DFT results

Sc2AuGa3 [P3m1]
functional: r²SCAN+rVV10
E_f: -0.75 eV atom⁻¹

hexagonal InN₂SnZr₄ [P6̄m2]
functional: rVV10
E_f: -1.11 eV atom⁻¹

Hg2Ag3 [C2/m]
functional: DFT (LDA)
E_f: -0.23 eV atom⁻¹

monoclinic Br₄I₂Rb₂S [C2/m]
functional: DFT (r2SCAN)
E_f: -0.98 eV atom⁻¹